Computed values

antiperovskite Ca3SnO in Pm-3m, -0.75% biaxial strain in the (111) plane / HSE (remark: without LO-TO splitting) / ω_max(Γ) 297 1/cm
AuAgZnIn in F-43m / HSE (remark: without LO-TO splitting) / ω_max(Γ) 132 1/cm